Simulation summary

| crystal | symmetry | theory | heat of formation [eV/atom] |
|---|---|---|---|
| Ca2ZnH6 | Fm-3m | r²SCAN | -0.4 |
| Cs2TeO3 | P-3 | r²SCAN | -1.6 |
| Mg(N3)2 | P-4n2 | r²SCAN | 0.1 |
| Rb2PdAu2(CN)4 | C2/c | r²SCANh | 0.0 |